When SrAg2InSn intermetallic (Imm2, no. 44) is calculated with DFT-r2SCAN, the interband ε2 (3 eV) is 11 and the interband ε2 (5 eV) is 4.5. We ran r2SCAN+U on NiNbO4 (I41md) and found that its gap slope with pressure is 16.2 meV/GPa, its calculated gap slope with log volume is -2.89 eV, its log moment slope with log volume is 1.47 and its hydrostatic bulk modulus is 179 GPa. We ran DFT-r2SCAN on CaSc5Al3 intermetallic (P63/mcm, no. 193) and found that its quadrupole coupling size (Al) is 3.42 MHz and its highest NQR line (Al) is 0.942 MHz. When lanthanum osmium oxide (LaOsO5) (C2/c, no. 15) is calculated with DFT-r2SCAN, the sizes of spin moments (with spin-orbit coupling, Os) is 0.30 μB.